Crystal  Space group  System  Functional  Result  measured
PbS  Cmcm, orthorhombic  -  r2SCAN+rVV10  formation energy -0.65 eV/atom  PbS (galena, Fm-3m): formation enthalpy = -24 kcal/mol (298 K)
Bi2Sr5Te2  R3, rhombohedral  -  r2SCAN+rVV10  density 5.56 g/cm³; energy above competing phases 40 meV/atom; cohesive energy 3.71 eV/atom  -
TiTaMo4  P4/mmm  (110) surface  r2SCAN meta-GGA  surface energy 2.85 J/m2  -
LiCu3Ti2O6  C2/m  -  HSE06 hybrid DFT  volume 11.2 Å³/atom  -